Computed values

An added Ag atom in HfB2 (P6/mmm) (having taken the site of one B, which it pushed off) was studied in DFT-r2SCAN, where its local magnetic moment on Ag equals 0 μB, its relaxation volume ΔV_rel equals 29.2 Å³, its minimum Ag-B distance equals 2.06 Å and its minimum Ag-Hf distance equals 2.64 Å.
Within RPBE on rescaled PBEsol geometries, the solute Ag on the (111) surface of Co (Fm-3m) (unreconstructed, with the B step (close-packed, with a triangular microfacet), on the vicinal (332) surface with terraces 11.3 Å wide, one Ag per 7.3 Å of step, with Ag in place of a top-layer Co atom at the step's foot) is found to have a local magnetic moment on Ag of 0.0 μB.